## MgCoAs2O7 [P21/c]
r2SCAN+U results
ρ_calc: 4.29 g cm⁻³
E_hull (compound itself excluded from the hull): 4 meV per atom

## gamma-CuI
r2SCAN results
ρ_calc: 5.79 g cm⁻³
cohesion energy: 2.77 eV per atom
lab value: density 5.68 g/cm³ (marshite, cubic, specific gravity), cohesive energy 2.65 eV per atom

## KIrF6 [R-3]
r2SCAN results
ρ_calc: 4.91 g cm⁻³
E_hull (compound itself excluded from the hull): -60 meV per atom
cohesion energy: 3.80 eV per atom

## LaZn3Ga [I4mm]
r2SCAN results
ρ_calc: 6.92 g cm⁻³
E_hull (compound itself excluded from the hull): -9 meV per atom
cohesion energy: 2.73 eV per atom
density of states at the Fermi level: 0.37 per eV per atom

## Ti5FeSb2 [I4/mcm]
r2SCAN results
ρ_calc: 6.43 g cm⁻³
E_hull (compound itself excluded from the hull): 31 meV per atom
cohesion energy: 4.59 eV per atom
density of states at the Fermi level: 0.92 per eV per atom

## LiGdZn2Ge2 [P63/mmc]
r2SCAN results
ρ_calc: 6.82 g cm⁻³
E_hull (compound itself excluded from the hull): 19 meV per atom
cohesion energy: 3.22 eV per atom
density of states at the Fermi level: 0.20 per eV per atom

## CuGeAsTe [R3m]
r2SCAN+rVV10 results
ρ_calc: 5.81 g cm⁻³
E_hull (compound itself excluded from the hull): 50 meV per atom
cohesion energy: 3.48 eV per atom
density of states at the Fermi level: 0.25 per eV per atom

## CrVO4-type VPO4 [Cmcm]
r2SCAN results
ρ_calc: 3.77 g cm⁻³
E_hull (compound itself excluded from the hull): -38 meV per atom
cohesion energy: 5.79 eV per atom

## Cu2NiSiO5 [C2/m]
r2SCAN results
ρ_calc: 4.84 g cm⁻³
E_hull (compound itself excluded from the hull): 45 meV per atom
cohesion energy: 5.04 eV per atom

## CaGeTe2 [P4/mmm]
r2SCAN+rVV10 results
ρ_calc: 5.20 g cm⁻³
cohesion energy: 3.74 eV per atom

## Nb4AlC2 [P6_3/mmc]
r2SCAN results
ρ_calc: 6.94 g cm⁻³
E_hull (compound itself excluded from the hull): 59 meV per atom
cohesion energy: 6.90 eV per atom
density of states at the Fermi level: 0.57 per eV per atom

## NbNiSi [Pnma]
r2SCAN results
ρ_calc: 7.43 g cm⁻³
E_hull (compound itself excluded from the hull): -47 meV per atom
cohesion energy: 6.01 eV per atom
density of states at the Fermi level: 0.61 per eV per atom

## Ni6SiB [P4/mmm]
r2SCAN results
ρ_calc: 8.26 g cm⁻³
E_hull (compound itself excluded from the hull): 185 meV per atom
cohesion energy: 5.00 eV per atom
density of states at the Fermi level: 0.48 per eV per atom

## orthorhombic SnWO4
r2SCAN results
ρ_calc: 7.36 g cm⁻³
E_hull (compound itself excluded from the hull): 2 meV per atom
cohesion energy: 5.79 eV per atom

## TiOsGe [Ima2]
r2SCAN results
ρ_calc: 11.49 g cm⁻³
E_hull (compound itself excluded from the hull): -39 meV per atom
cohesion energy: 6.14 eV per atom
density of states at the Fermi level: 0.27 per eV per atom

## Ti2CrRh [Fm-3m]
r2SCAN results
ρ_calc: 7.22 g cm⁻³
E_hull (compound itself excluded from the hull): 89 meV per atom
cohesion energy: 4.98 eV per atom
density of states at the Fermi level: 0.73 per eV per atom

## BaNiIr2 [R3m]
r2SCAN results
ρ_calc: 10.65 g cm⁻³
E_hull (compound itself excluded from the hull): 65 meV per atom
cohesion energy: 5.44 eV per atom
density of states at the Fermi level: 0.65 per eV per atom

## MgBe2Se3 [Cc]
r2SCAN results
ρ_calc: 3.88 g cm⁻³
E_hull (compound itself excluded from the hull): 51 meV per atom
cohesion energy: 3.88 eV per atom

## YOs2 [Fd-3m]
r2SCAN results
ρ_calc: 14.51 g cm⁻³
cohesion energy: 7.02 eV per atom
density of states at the Fermi level: 1.045 per eV per atom

## Fe7Al3 [R-3m]
r2SCAN results
ρ_calc: 6.41 g cm⁻³
E_hull (compound itself excluded from the hull): 72 meV per atom
cohesion energy: 4.48 eV per atom
density of states at the Fermi level: 0.99 per eV per atom

## Na2Cu(SO4)2·6H2O [P2_1/c]
r2SCAN+U+rVV10 results
ρ_calc: 2.34 g cm⁻³
E_hull (compound itself excluded from the hull): 7 meV per atom

## Ta2O5 [C2]
r2SCAN results
ρ_calc: 9.34 g cm⁻³
E_hull (compound itself excluded from the hull): 413 meV per atom
cohesion energy: 6.98 eV per atom
lab value: Ta2O5 (phase not stated): density 7.8 g/cm³, cohesive energy 7.16 eV per atom (atomization enthalpy at 298 K, from measured heats, thermochemical cycle)

## Fe2ZrO5 [Cmcm]
r2SCAN+U results
ρ_calc: 4.73 g cm⁻³
E_hull (compound itself excluded from the hull): 72 meV per atom

## Nb2Cr2C3 [P4/mmm]
PBEsol results
ρ_calc: 7.10 g cm⁻³
E_hull (compound itself excluded from the hull): 319 meV per atom
density of states at the Fermi level: 0.71 per eV per atom